Calculated properties

calcium silicon nitride (CaSiN2) (I-42d, No. 122); B3PW91; calculated smallest direct gap: 5.955 eV; vs expt.: CaSiN2 (orthorhombic, Pbca): optical gap 4.16 eV (powder, diffuse reflection spectrum)